Fe₃GaAl intermetallic (space group R3̄m, No. 166) was studied in r2SCAN+DMFT at 600 K with a fixed double counting, paramagnetic, with an assumed rate for phonons, where its paramagnet's Seebeck coefficient at 600 K by DMFT equals -6 μV/K.